First-principles data

We ran harmonic transition-state theory on optB88-vdW//rev-vdW-DF2 on loss of one H atom from adsorbed SiH$_2$F to the surface, forming SiHF* and H*, on Si-terminated TiSi$_2$ (C54) (111) (remark: the same calculation in rev-vdW-DF2 missed its lab check on barriers) and found that its 200 °C forward rate constant, log10(k/s⁻¹) is 10.6, its 300 °C forward rate constant, log10(k/s⁻¹) is 11.1, its 400 °C forward rate constant, log10(k/s⁻¹) is 11.4 and its 300 °C reverse rate constant per site at unit coverages, log10(k/s⁻¹) is 8.3. When the reaction CH3C(CH2)CH2* + O* → tmm* + OH* on Mo(111) (tmm: trimethylenemethane) is calculated with harmonic transition-state theory on RPBE//rev-vdW-DF2, the base-10 logarithm of the per-site forward rate constant in s⁻¹ at 200 °C and unit coverages is 6.5, the base-10 logarithm of the per-site forward rate constant in s⁻¹ at 300 °C and unit coverages is 7.5, the base-10 logarithm of the per-site forward rate constant in s⁻¹ at 400 °C and unit coverages is 8.3 and the 300 °C reverse rate constant per site at unit coverages, log10(k/s⁻¹) is 7.4. We ran harmonic transition-state theory on rev-vdW-DF2 on the reaction RuO(cymene)* → RuO* + cymene* on Ru(0001) (cymene: p-cymene) (remark: this method missed its lab check on barriers; only an estimate, as no saddle converged) and found that its 200 °C forward rate constant, log10(k/s⁻¹) is -1.1, its 300 °C forward rate constant, log10(k/s⁻¹) is 1.4, its 400 °C forward rate constant, log10(k/s⁻¹) is 3.3 and its 300 °C reverse rate constant per site at unit coverages, log10(k/s⁻¹) is -2.5. We ran harmonic transition-state theory on rev-vdW-DF2 on the surface step WBr$_2$* + H* ⟶ WBr* + HBr* on tetragonal WSi$_2$(112) terminated by Si (remark: this method missed its lab check on barriers; only an estimate, as no saddle converged) and found that its base-10 logarithm of the per-site forward rate constant in s⁻¹ at 200 °C and unit coverages is -2.6, its base-10 logarithm of the per-site forward rate constant in s⁻¹ at 300 °C and unit coverages is 0.2, its base-10 logarithm of the per-site forward rate constant in s⁻¹ at 400 °C and unit coverages is 2.2 and its 300 °C reverse rate constant per site at unit coverages, log10(k/s⁻¹) is 12.9. We ran harmonic transition-state theory on optB88-vdW//rev-vdW-DF2 on the reaction TiCpNCl2* + H* → TiCpNCl* + HCl* on N/Ti-terminated TiN(100) (remark: the same calculation in rev-vdW-DF2 missed its lab check on barriers; a lower minimum lies just before the saddle; probably too high; only an estimate, as no saddle converged; a reactant or product has no intact minimum) and found that its base-10 logarithm of the per-site forward rate constant in s⁻¹ at 200 °C and unit coverages is -8.5, its base-10 logarithm of the per-site forward rate constant in s⁻¹ at 300 °C and unit coverages is -4.3 and its base-10 logarithm of the per-site forward rate constant in s⁻¹ at 400 °C and unit coverages is -1.3. We ran harmonic transition-state theory on RPBE//rev-vdW-DF2 on the reaction MoCp(NH)* → Mo(Cp)* + NH* on Mo/N-terminated β-Mo2N(001) and found that its 200 °C forward rate constant, log10(k/s⁻¹) is 2.7, its 300 °C forward rate constant, log10(k/s⁻¹) is 4.6, its 400 °C forward rate constant, log10(k/s⁻¹) is 5.9 and its 300 °C reverse rate constant per site at unit coverages, log10(k/s⁻¹) is 8.0. We ran harmonic transition-state theory on optB88-vdW//rev-vdW-DF2 on the dissociation of adsorbed CH$_3$NH into adsorbed CH$_2$NH and adsorbed H on the Ru/Si-terminated (110) surface of CsCl-type RuSi (remark: the same calculation in rev-vdW-DF2 missed its lab check on barriers) and found that its 200 °C forward rate constant, log10(k/s⁻¹) is 2.5, its 300 °C forward rate constant, log10(k/s⁻¹) is 4.3, its 400 °C forward rate constant, log10(k/s⁻¹) is 5.5 and its 300 °C reverse rate constant per site at unit coverages, log10(k/s⁻¹) is 7.8. We ran harmonic transition-state theory on RPBE//rev-vdW-DF2 on the reaction Ni(cyclo[C(CHCH3)CHCHCHCH])(EtCp)* → Ni(EtCp)* + cyclo[C(CHCH3)CHCHCHCH]* on Al/Ni-terminated NiAl(110) (remark: no saddle, as the path falls straight to the products) and found that its 200 °C forward rate constant, log10(k/s⁻¹) is 11.7, its 300 °C forward rate constant, log10(k/s⁻¹) is 12.0, its 400 °C forward rate constant, log10(k/s⁻¹) is 12.2 and its 300 °C reverse rate constant per site at unit coverages, log10(k/s⁻¹) is -0.4. We ran harmonic transition-state theory on rev-vdW-DF2 on Al(CH$_3$)$_2$ClF* → Al(CH$_3$)$_2$Cl* + F* on Al/Ir-terminated IrAl(110) (remark: this method missed its lab check on barriers) and found that its 200 °C forward rate constant, log10(k/s⁻¹) is 2.6, its 300 °C forward rate constant, log10(k/s⁻¹) is 4.5, its 400 °C forward rate constant, log10(k/s⁻¹) is 5.9 and its 300 °C reverse rate constant per site at unit coverages, log10(k/s⁻¹) is 6.6. When *CHCHCHCHCH → *CHCHCHCHC + *H over W(110) is calculated with harmonic transition-state theory on optB88-vdW//rev-vdW-DF2 (remark: the same calculation in rev-vdW-DF2 missed its lab check on barriers), the 200 °C forward rate constant, log10(k/s⁻¹) is 10.2, the 300 °C forward rate constant, log10(k/s⁻¹) is 10.8, the 400 °C forward rate constant, log10(k/s⁻¹) is 11.2 and the 300 °C reverse rate constant per site at unit coverages, log10(k/s⁻¹) is 4.6. When the reaction Ni(EtCp)* + O* → Ni(cyclo[C(CHCH3)CHCHCHCH])* + OH* on Ni(111) is calculated with harmonic transition-state theory on r²SCAN+rVV10//rev-vdW-DF2 (remark: the same calculation in rev-vdW-DF2 missed its lab check on barriers; the barrier may be too low, as DFT didn't follow the whole path), the base-10 logarithm of the per-site forward rate constant in s⁻¹ at 200 °C and unit coverages is 5.9, the base-10 logarithm of the per-site forward rate constant in s⁻¹ at 300 °C and unit coverages is 7.1, the base-10 logarithm of the per-site forward rate constant in s⁻¹ at 400 °C and unit coverages is 8.0 and the 300 °C reverse rate constant per site at unit coverages, log10(k/s⁻¹) is 7.3. We ran harmonic transition-state theory on RPBE//rev-vdW-DF2 on the reaction Cu(dmap)2* → Cu(CH3N(CH3)CH2C(CH3)O)(dmap)* + H* on Al-terminated θ-CuAl2(001) precovered with 5.5 CH3 per nm² (1.83 nm² cell, dmap: 1-dimethylamino-2-propoxide) (remark: the surface itself rearranges; the layer rearranges into a higher form than its reference, and a lower one may exist; may be too fast, as any rise to the separated fragments isn't counted) and found that its 200 °C forward rate constant, log10(k/s⁻¹) is -6.3, its 300 °C forward rate constant, log10(k/s⁻¹) is -2.9, its 400 °C forward rate constant, log10(k/s⁻¹) is -0.5 and its common logarithm of the reaction probability per surface collision from the gas phase at 300 °C, layer blocking not included is -18.3. We ran harmonic transition-state theory on rev-vdW-DF2 on the reaction CH2CHC* + O* → CHCHC* + OH* on Ir(111) (remark: this method missed its lab check on barriers) and found that its base-10 logarithm of the per-site forward rate constant in s⁻¹ at 200 °C and unit coverages is -0.3, its base-10 logarithm of the per-site forward rate constant in s⁻¹ at 300 °C and unit coverages is 2.1, its base-10 logarithm of the per-site forward rate constant in s⁻¹ at 400 °C and unit coverages is 3.7 and its 300 °C reverse rate constant per site at unit coverages, log10(k/s⁻¹) is 4.9. When ZnF* + * → Zn* + F* on Rh(111), with * a surface site is calculated with harmonic transition-state theory on optB88-vdW//rev-vdW-DF2 (remark: the same calculation in rev-vdW-DF2 missed its lab check on barriers), the 200 °C forward rate constant, log10(k/s⁻¹) is 5.1, the 300 °C forward rate constant, log10(k/s⁻¹) is 6.3, the 400 °C forward rate constant, log10(k/s⁻¹) is 7.2 and the 300 °C reverse rate constant per site at unit coverages, log10(k/s⁻¹) is 12.0. We ran harmonic transition-state theory on r²SCAN+rVV10//rev-vdW-DF2 on the reaction CH2C* → CH2* + C* on Si-terminated ZrSi2(021) (axes c < a < b) (remark: the same calculation in rev-vdW-DF2 missed its lab check on barriers) and found that its 200 °C forward rate constant, log10(k/s⁻¹) is -1.5, its 300 °C forward rate constant, log10(k/s⁻¹) is 1.0, its 400 °C forward rate constant, log10(k/s⁻¹) is 2.8 and its 300 °C reverse rate constant per site at unit coverages, log10(k/s⁻¹) is -4.3. We ran harmonic transition-state theory on rev-vdW-DF2 on surface decomposition of AlF$_3$* to AlF$_2$* + F* on the Al termination of Al$_3$Ta(110) (remark: this method missed its lab check on barriers) and found that its 200 °C forward rate constant, log10(k/s⁻¹) is 5.1, its 300 °C forward rate constant, log10(k/s⁻¹) is 6.6, its 400 °C forward rate constant, log10(k/s⁻¹) is 7.6, its 300 °C reverse rate constant per site at unit coverages, log10(k/s⁻¹) is 13.1 and its log10 of the reactive sticking coefficient at 300 °C is 0.0.